Simulation summary

Task: estimate the DD-PBE0 on HSE06 geometries result for a Ga-on-P antisite in cubic gallium(III) phosphide (charge 0, spin 1, about C3v symmetry, nucleus: P with 4 Ga at 2.33 to 2.36 Å, 4.0 Å from the atom with the most spin, mean of 3 alike) (remark: the ground state is unsure; the isotropic part lacks core polarization).
Answer: A_iso(³¹P) 6.37 MHz and ³¹P dipolar HFC A_dip (A∥ = A_iso + 2A_dip) 4.62 MHz

Task: estimate the DD-PBE0 on HSE06 geometries result for O on P's site next to a vacancy of In in zinc-blende InP (space group F-43m) (charge -1, spin 1/2, about Cs symmetry, nucleus: P with 4 In at 2.56 to 2.58 Å, 4.06 Å from the atom with the most spin, mean of 2 alike) (remark: the isotropic part lacks core polarization).
Answer: A_iso(³¹P) 27.4 MHz and ³¹P dipolar HFC A_dip (A∥ = A_iso + 2A_dip) 16.6 MHz